ωB97M-V/SMD//B3LYP-D4 with no outer waters gives the aqueous [WO(C6H6O7)(OH)2] complex (distorted octahedral, singlet, ligand bound by 1 alcohol O and 2 carboxyl O, protonated at carboxyl O ×2; ligand, in any protonation state: citrate) a Wiberg bond order from W to the ligand's alcohol O of 0.79, a lowest Wiberg bond order from W to the ligand's carboxyl O of 0.17, a highest Wiberg bond order from W to the ligand's carboxyl O of 0.51, a Wiberg bond order from W to oxo of 1.81, a lowest Wiberg bond order from W to hydroxide of 0.91 and a highest Wiberg bond order from W to hydroxide of 0.92.